| Compound | Space group | System | lab value | Functional | Remark | Result |
|---|---|---|---|---|---|---|
| anti-B-sesquioxide-type Mg$_3$N$_2$ | C2/m | - | Mg3N2 (cubic, Ia-3): formation enthalpy -461 kJ/mol | HSE06 | - | formation energy -0.7 eV/atom |
| Na$_2$SnF$_6$ | P$\bar{3}$1m | - | - | r2SCAN | without LO-TO splitting | ω$_{max}$(Γ) 572 cm-1 |
| PdLiIn2 | Fm-3m | - | - | LDA | - | formation energy -0.5 eV/atom |
| AsCl$_2$Br | P1 | - | - | HSE06+D3 | - | lattice parameter a 4.637 Å; unit cell dimension b 5.745 Å; cell parameter along the c axis 6.499 Å; mass per unit volume 2.579 g/cm3; average nearest-neighbor distance 2.219 Å; minimum first-shell distance around As 2.178 Å |
| 2H-SnS2 | P-3m1 | -1.6% biaxial strain in the (10-10) plane | - | BEEF-vdW | - | energy difference ΔE with respect to the unstrained lattice 2.836 meV/atom; average in-plane normal stress (+ tensile, − compressive) -1.103 GPa |
| NbPtCu$_4$ | F$\bar{4}$3m | (110) in-plane biaxial strain of -0.8% | - | PBEsol | - | softest optical mode frequency at q = 0 (negative if unstable) 100.3 cm-1 |
| K$_2$TlTaSe$_4$ | I$\bar{4}$2m | (001) in-plane biaxial strain of -1.2% | - | HSE06 | - | theoretical direct gap E$_g$,dir 2.925 eV |
| AgAu | Pmma | - | - | HSE06 | - | theoretical band gap 0.0 eV |